Simulation summary

BEEF-vdW predicts that NiSn4 (#152) has a formation energy from the elements of -0.04 eV atom⁻¹. BEEF-vdW gives ZrHfSnS6 (#156) (remark: without LO-TO splitting) an ω_max(Γ) of 346 cm^-1. SG4 predicts that Y4Ag4Se3STe4 (#6) (remark: doubtful: it includes the strain energy of another functional's geometry) has a formation energy from the elements of -1.04 eV atom⁻¹. DFT (PBEsol) gives Ga4BN2As3 (#160) a density of states within about 0.2 eV of the Fermi energy of 0.155 states/eV per atom. DFT (r2SCAN) predicts that CsRbPdH4 (#119) has a theoretical smallest valence-to-conduction band gap at the same k-point of 2.950 eV. DFT (r2SCAN) predicts that Ba2Ag2HfSe4S (#8) (remark: doubtful: it includes the strain energy of another functional's geometry) has a formation energy from the elements of -1.48 eV atom⁻¹. DFT (r2SCAN) gives BaCdGeS4 (#11) a formation energy from the elements of -1.12 eV atom⁻¹. M06-SX predicts that Cu2B2SSe3 (#7) (remark: doubtful: it includes the strain energy of another functional's geometry) has an E − E(C2 order, 50% unlike pairs) of 3.525 meV atom⁻¹.